Computed values

monoclinic Hg₆SeSTe₄ (Cm); SCAN (remark: doubtful: it includes the strain energy of another functional's geometry); E_mix (ref. Hg₃SeTe₂ and Hg₃STe₂, both Cm) 0.619 meV per atom